Calculated properties

PBEsol gives the band of the bend of SiH bonded to three Si (6 modes per cell) at the reacting site before the step Cl* + H* → HCl(g) (at two bonded surface atoms (Si-Cl and Si-H)) on Si(110) surface with all other sites capped by H (slab model with a cell area of 1.3 nm²) an intensity-weighted band centre (harmonic) of 589 cm⁻¹.